Simulation summary

Y4CoSc3W4O24 (space group P1, #1)
functional: the Bethe-Salpeter equation (on r²SCAN's bands)
BSE binding energy of the lowest singlet exciton: 1.620 eV
E(first non-dark singlet) − E(S_1): 1320 meV
exciton singlet–triplet splitting: 644.8 meV

Ca2HBr2F (space group P-4m2, #115)
functional: the Bethe-Salpeter equation (on r²SCAN's bands)
BSE binding energy of the lowest singlet exciton: 0.770 eV
E(first bright exciton) − E(S_1): 0.000 meV
E(first non-dark singlet) − E(S_1): 0.000 meV
first bright exciton's total oscillator strength: 3.73 per nm³
first bright exciton's oscillator strength in its most strongly absorbed polarisation: 11.2 per nm³
exciton singlet–triplet splitting: 469.8 meV

HAsTeO5 (space group P21/c, #14)
functional: the Bethe-Salpeter equation (on r²SCAN's bands)
BSE binding energy of the lowest singlet exciton: 0.726 eV
exciton singlet–triplet splitting: 563.3 meV
first bright exciton's oscillator strength in its most strongly absorbed polarisation: 3.7 per nm³
first bright exciton's total oscillator strength: 1.24 per nm³
E(first non-dark singlet) − E(S_1): 0.000 meV
E(first bright exciton) − E(S_1): 0.000 meV

strontium dioxide (SrO2) (space group I4/mmm, #139), gap: G0W0
functional: the Bethe-Salpeter equation (on r²SCAN's bands)
BSE binding energy of the lowest singlet exciton: 1.812 eV
E(first bright exciton) − E(S_1): 0.000 meV
E(first non-dark singlet) − E(S_1): 0.000 meV
first bright exciton's total oscillator strength: 0.12 per nm³
first bright exciton's oscillator strength in its most strongly absorbed polarisation: 0.2 per nm³
exciton singlet–triplet splitting: 1106.9 meV

CoHf3Ti3TaO16 (space group P1, #1)
functional: the Bethe-Salpeter equation (on r²SCAN's bands)
BSE binding energy of the lowest singlet exciton: 1.517 eV
exciton singlet–triplet splitting: 684.3 meV

tellurium(IV) oxide (TeO2) (space group Pca21, #29)
functional: the Bethe-Salpeter equation (on r²SCAN's bands)
BSE binding energy of the lowest singlet exciton: 0.405 eV
E(first bright exciton) − E(S_1): 0.000 meV
E(first non-dark singlet) − E(S_1): 0.000 meV
first bright exciton's total oscillator strength: 1.91 per nm³
first bright exciton's oscillator strength in its most strongly absorbed polarisation: 5.7 per nm³
exciton singlet–triplet splitting: 159.2 meV

Ca4CoHf5Ti5TaO28 (space group P1)
functional: the Bethe-Salpeter equation (on r²SCAN's bands)
BSE binding energy of the lowest singlet exciton: 1.695 eV
E(first non-dark singlet) − E(S_1): 1173 meV
exciton singlet–triplet splitting: 655.8 meV